Formula, Space group, Functional, Result
Zr₆RuCl₁₅, Im3̄m, r²SCAN, mean spins with what they induce (Zr) 0.16 μB; mean spins with what they induce (Ru) 0.04 μB
Rb₆Au₂H₃Br, C2/m, r²SCAN + SOC, valence spin splitting 0.00 meV; valence spin splitting coefficient α 0.00 eV Å; conduction spin splitting 0.00 meV; conduction spin splitting coefficient α 0.00 eV Å
Sc₅Sn₂Bi, I4/mcm, r²SCAN, nearest neighbours (Sc–Sn) 2.92 Å; nearest neighbours (Sc–Bi) 3.17 Å
Ni₈Ge₂P, Immm, r²SCAN, states at the Fermi level per eV per atom of its element (Ni 3d) 0.57; states at the Fermi level per eV per atom of its element (Ge 4s) 0.028; states at the Fermi level per eV per atom of its element (Ge 4p) 0.28; states at the Fermi level per eV per atom of its element (P 3p) 0.26